| Crystal | Space group | Case | Functional | Remark | Surface formation energy [J m-2] |
|---|---|---|---|---|---|
| LaBiV₂O₈(112) slab | I4̄ | - | r2SCAN | - | 0.7 |
| Sr3LaAgMn2O9 | P3 | (2-1-11) surface | r2SCAN+U | - | 1.2 |
| KNaAuSb | Pmmn | (031) surface | r2SCAN+rVV10 | - | 0.5 |
| TaW2B | Cmcm | (112) surface | r2SCAN | - | 3.5 |
| Ge₂W₂Mo₃N₄Te₆S₂(0001) slab | P3 | - | r2SCAN | - | 0.0 |
| Be₂GeSiN₄(100) slab | Pc | - | r2SCAN | - | 2.3 |
| Li₂BeNb₄O₈(0001) slab | R3̄m | - | r2SCAN | - | 1.0 |
| ZrTe₂Se(103̄) slab | P2₁/m | - | r2SCAN+D4 | - | 0.2 |
| NOF₃(112̄0) slab | R3m | - | r2SCAN+rVV10 | - | 0.0 |
| Si₄C₄O(101̄0) slab | P3̄m1 | - | r2SCAN | - | 2.6 |
| HgGeSe₃(310) slab | P222₁ | - | r2SCAN+rVV10 | - | 0.4 |
| GdFeNi₄(311) slab | Pmma | - | r2SCAN | - | 2.0 |
| SrRhO3 | Pnma | (101) surface | r2SCAN | - | 1.2 |
| Ni4GaO8 | I-4m2 | (001) surface | r2SCAN | - | 0.4 |
| Nb₁₉Ge₅(101̄1) slab | P3̄ | - | r2SCAN | - | 2.3 |
| Na₂BiNbO₆(100) slab | P2₁/c | - | r2SCAN | - | 0.9 |
| RuTeSe | P213 | (201) surface | r2SCAN+rVV10 | - | 1.5 |
| Hf₇Cu₁₀(010) slab | Cmce | - | r2SCAN | - | 2.1 |
| Mn₃Co₄Ge(100) slab | I4/mmm | - | r2SCAN | - | 2.2 |
| BaAg₄Zn(213̄2) slab | P6̄m2 | - | r2SCAN | - | 0.8 |
| Ac₂S₃(101̄4) slab | R3̄c | - | r2SCAN | perhaps lowered by a distortion | 0.6 |
| pyrite-type RuS2 | Pa-3 | (201) surface | r2SCAN | - | 1.6 |
| Tl₂PdSe₂(041) slab | Cmc2₁ | - | r2SCAN+rVV10 | perhaps lowered by a distortion | 0.4 |
| LiMgBi(310) slab | Cmmm | - | r2SCAN | - | 0.1 |
| Cs2NaErF6 | Fm-3m | (210) surface | r2SCAN | - | 0.5 |
| Sr₃Ta₂O₈(310) slab | I4₁/a | - | r2SCAN | - | 0.9 |
| NaPbP(101̄3) slab | P6₃mc | - | r2SCAN+rVV10 | may be polar | 0.6 |
| U₂Cr₂C₃(001) slab | C2/m | spin-paired calculation | PBEsol | - | 2.8 |
| Co₇ZnB₄(110) slab | Pmm2 | - | r2SCAN | - | 2.1 |
| HgAsP(001) slab | P4₁2₁2 | - | r2SCAN | - | 0.2 |
| GeO(010) slab | P2₁2₁2₁ | - | r2SCAN | - | 0.3 |
| defect chalcopyrite ZnGa₂Te₄(100) slab | - | - | r2SCAN+rVV10 | - | 0.6 |